Calculated properties

Crystal; Symmetry; Functional; Remark; Calculated gap between filled and empty bands at the mesh's k-points, which can be wider than the band gap (0 if under 0.1 eV) [eV]
F6KNiRb2; P-1; PBE+U; -; 2.63
Dy2Ni2Si; Fdd2; DFT-PBE; 4f levels left out; 0.00
Cd4CoMn7O16; P-4m2; PBE+U; -; 0.00
CrNa2O8V3; P1; DFT-r2SCAN; -; 0.43
Mn3Si3Ti2; Ima2; DFT-PBE; -; 0.00
K3YMn2O6; Pnnm; PBE+U; -; 1.17
Ba3Co2Ge4O14; C2; PBE+U; -; 1.09
Ga7Mn3Sc; C2; DFT-PBE; -; 0.00
Ge3NiO8Rb; C2; DFT-r2SCAN; -; 1.64
NdNi2Sb2; P4/nmm; DFT-PBE; 4f levels left out; 0.00
Cs4Ni2O5; C2/c; DFT-r2SCAN; -; 1.32
NiO8P2V; P2_1/m; DFT-r2SCAN; -; 0.69
FeHoTl; Pnma; DFT-PBE; 4f levels left out; 0.00
LaMn9Si4; I4/mcm; DFT-PBE; -; 0.00
Fe3Li4O8Ta; P2; PBE+U; -; 2.13
O12ReV6; R-3; PBE+U; -; 0.12
Mn2Os4Ta9; Cmm2; DFT-PBE; -; 0.00
Ba2Ca3Co2Sb6; Pbam; DFT-PBE; -; 0.00
FeMnO6Sr4; Cc; PBE+U; -; 1.77
Ca4Mn6O13; Fmm2; DFT-r2SCAN; -; 0.65
AlGdHo2O6; Cmc2_1; PBE+U; 4f levels left out; 4.23
As2Co3Ho3P; I4_1md; DFT-PBE; 4f levels left out; 0.00
Sn6TaV6; P6/mmm; DFT-PBE; -; 0.00
Al2CaO7V2; C2/c; PBE+U; -; 2.53